Computed values

| crystal | system | method | remark | result |
|---|---|---|---|---|
| a-In–Ga–Zn–O with cation ratio In:Ga:Zn = 3:2:1 | Ga atom (neighbours O at 1.85, 1.87, 1.99 and 2.26 Å; H at 1.57 Å; nearest metal Ga at 3.12 Å; 1.57 Å from the defect) at an O vacancy holding one H (charge -1; as H on metal; the missing O was bonded to 1 In, 2 Ga and 1 Zn; nearest metals Ga at 1.8 Å, Ga at 2.2 Å, In at 2.5 Å, Ga at 3.0 Å and Zn at 3.2 Å) | HSE06 on r2SCAN geometries | such values missed their lab check; a learned potential made the glass; it may ionize in a larger cell; metals trap two of the electrons, and in HSE06 such forms are almost never as stable as charge +1; includes a lasting rearrangement of the glass | ⁷¹Ga quadrupole coupling constant (C_Q) 22.6 MHz; asymmetry ηQ of the quadrupole coupling tensor 0.81 |
| amorphous Ga-Zn-O with Ga:Zn = 5:1 | Ga atom (bonded to 4 O; to 5 O without the defect; 2.42 Å from the defect) at an O vacancy (charge +2; the missing O was bonded to 3 Ga and 1 Zn; nearest metals Zn at 2.3 Å, Ga at 2.4 Å, Ga at 2.5 Å, Ga at 2.6 Å and Ga at 3.2 Å) | LAK on r2SCAN geometries | such values missed their lab check; a learned potential made the glass; includes a lasting rearrangement of the glass | ⁷¹Ga quadrupole coupling constant (C_Q) 25.1 MHz |
| amorphous In-Ga oxide (In:Ga = 1:1) | Ga atom (neighbours O at 1.84, 2.00, 2.00 and 2.05 Å; H at 1.64 Å; nearest metal In at 3.29 Å; 1.64 Å from the defect) at an O vacancy with one H 3.3 Å away (charge -1; as H on metal; the missing O was bonded to 1 In and 2 Ga; the metals nearest to the vacant site are In at 1.5 Å, Ga at 1.7 Å, Ga at 2.7 Å, Ga at 3.5 Å and In at 3.7 Å) | r2SCAN | such values missed their lab check; a learned potential made the glass; metals trap two of the electrons, and in HSE06 such forms are almost never as stable as charge +1 | ⁷¹Ga quadrupole coupling constant (C_Q) 13.3 MHz; asymmetry ηQ of the quadrupole coupling tensor 0.75 |
| a-In–Ga–Zn–O with cation ratio In:Ga:Zn = 4:1:1 | Ga atom (bonded to 4 O; 3.53 Å from the defect) at interstitial H (charge -1; as H on metal; nearest metals In at 1.9 Å, In at 2.0 Å, In at 2.7 Å, In at 2.9 Å and In at 3.5 Å) | r2SCAN | such values missed their lab check; a learned potential made the glass; usually not the lowest form at this charge | ⁷¹Ga quadrupole coupling constant (C_Q) 9.8 MHz; asymmetry ηQ of the quadrupole coupling tensor 0.51 |
| amorphous In-Ga-O with In:Ga = 2:1 | Ga atom (bonded to 4 O; 3.34 Å from the defect) at an O vacancy (charge +2; the missing O was bonded to 3 In and 1 Ga; nearest metals In at 2.4 Å, Ga at 2.5 Å, In at 2.5 Å, In at 2.6 Å and Ga at 3.3 Å) | HSE06 on r2SCAN geometries | such values missed their lab check; a learned potential made the glass; includes a lasting rearrangement of the glass; the sign means little, as η is near 1 | ⁷¹Ga quadrupole coupling constant (C_Q) 19.9 MHz |
| amorphous Ga-Zn oxide (Ga:Zn = 1:2) | Ga atom (bonded to 4 O; 3.44 Å from the defect) at an O vacancy (charge 0; the missing O was bonded to 2 Ga and 1 Zn; nearest metals Zn at 1.5 Å, Ga at 1.9 Å, Ga at 2.4 Å, Zn at 3.2 Å and Zn at 3.4 Å) | r2SCAN | such values missed their lab check; a learned potential made the glass; the sign means little, as η is near 1 | ⁷¹Ga quadrupole coupling constant (C_Q) 7.9 MHz; asymmetry ηQ of the quadrupole coupling tensor 0.99 |
| amorphous In-Ga-O with In:Ga = 1:2 | Ga atom (bonded to 4 O at 1.80 to 1.90 Å) (the highest in coupling of 5 such), defect-free, melt-quenched sample 6 | r2SCAN with semicore states | such values missed their lab check; a learned potential made the glass | ⁷¹Ga quadrupole coupling constant (C_Q) 23.5 MHz |
| amorphous In-Ga-O with In:Ga = 1:5 | Ga atom (bonded to 4 O; 3.37 Å from the defect) at an O vacancy holding one H (charge +1; as H on metal; the missing O was bonded to 3 Ga; nearest metals Ga at 1.7 Å, Ga at 2.1 Å, Ga at 2.2 Å, Ga at 3.4 Å and Ga at 3.6 Å) | r2SCAN | such values missed their lab check; a learned potential made the glass; the structure isn't a minimum in HSE06 | ⁷¹Ga quadrupole coupling constant (C_Q) -16.1 MHz; asymmetry ηQ of the quadrupole coupling tensor 0.76 |
| a-In–Ga–Zn–O with cation ratio In:Ga:Zn = 1:2:1 | Ga atom (neighbours O at 1.95, 1.95, 1.97 and 2.11 Å; H at 1.58 Å; nearest metal Zn at 2.87 Å; 1.58 Å from the defect) at an O vacancy holding two H (charge 0; as two H on metals; the missing O was bonded to 1 In, 1 Ga and 1 Zn; nearest metals Zn at 1.8 Å, Ga at 2.1 Å, In at 2.6 Å, Ga at 3.1 Å and Ga at 3.2 Å) | r2SCAN | such values missed their lab check; a learned potential made the glass; the sign means little, as η is near 1 | ⁷¹Ga quadrupole coupling constant (C_Q) 11.3 MHz; asymmetry ηQ of the quadrupole coupling tensor 1 |
| amorphous In-Ga-Zn oxide (In:Ga:Zn = 2:3:1) | Ga atom (bonded to 4 O at 1.83 to 1.90 Å), defect-free, quenched sample 6 | r2SCAN with semicore states | such values missed their lab check; a learned potential made the glass; the sign means little, as η is near 1 | ⁷¹Ga quadrupole coupling constant (C_Q) 16.5 MHz |
| a-In–Ga–Zn–O with cation ratio In:Ga:Zn = 1:3:2 | Ga atom (bonded to 4 O; 3.61 Å from the defect) at an O vacancy (charge 0; the missing O was bonded to 1 In, 1 Ga and 2 Zn; nearest metals In at 1.5 Å, Zn at 1.8 Å, Ga at 2.0 Å, Zn at 2.5 Å and Ga at 3.6 Å) | HSE06 on r2SCAN geometries | such values missed their lab check; a learned potential made the glass | ⁷¹Ga quadrupole coupling constant (C_Q) -15.8 MHz |
| InGaZnO4 in the amorphous phase | Ga atom (bonded to 4 O; 3.86 Å from the defect) at an O vacancy with one H 2.1 Å away (charge -1; as H on metal; the missing O was bonded to 1 Ga and 2 Zn; the metals nearest to the vacant site are Zn at 1.4 Å, Ga at 1.6 Å, Zn at 2.8 Å, Zn at 3.4 Å and Zn at 3.6 Å) | r2SCAN | such values missed their lab check; a learned potential made the glass; metals trap two of the electrons, and in HSE06 such forms are almost never as stable as charge +1 | ⁷¹Ga quadrupole coupling constant (C_Q) -16.2 MHz; asymmetry ηQ of the quadrupole coupling tensor 0.87 |
| amorphous Ga-Zn oxide (Ga:Zn = 1:1) | Ga atom (bonded to 4 O at 1.80 to 1.88 Å) (the higher in coupling of 2 such), defect-free, quenched sample 7 | r2SCAN with semicore states | such values missed their lab check; a learned potential made the glass | ⁷¹Ga quadrupole coupling constant (C_Q) 13.5 MHz |
| a-In–Ga–Zn–O with cation ratio In:Ga:Zn = 1:4:1 | Ga atom (bonded to 4 O; to 5 O without the defect; 2.39 Å from the defect) at an O vacancy holding two H (charge +2; as one H on metal and a hydroxyl; the missing O was bonded to 3 Ga and 1 Zn; nearest metals Ga at 1.8 Å, Ga at 2.0 Å, Ga at 2.4 Å, Zn at 2.7 Å and Ga at 3.5 Å) | HSE06 on r2SCAN geometries | such values missed their lab check; a learned potential made the glass | ⁷¹Ga quadrupole coupling constant (C_Q) 11.4 MHz |
| amorphous Ga-Zn oxide (Ga:Zn = 2:1) | Ga atom (bonded to 5 O at 1.88 to 2.03 Å), defect-free, quenched sample 3 | r2SCAN with semicore states | such values missed their lab check; a learned potential made the glass; the sign means little, as η is near 1 | ⁷¹Ga quadrupole coupling constant (C_Q) -14.9 MHz |
| Ga2O3 in the amorphous phase | Ga atom (bonded to 4 O; 3.40 Å from the defect) at interstitial H (charge -1; as a hydroxyl; nearest metals Ga at 2.4 Å, Ga at 2.6 Å, Ga at 2.8 Å, Ga at 2.8 Å and Ga at 2.9 Å) | LAK on r2SCAN geometries | such values missed their lab check; a learned potential made the glass; metals trap two of the electrons | ⁷¹Ga quadrupole coupling constant (C_Q) -17.6 MHz |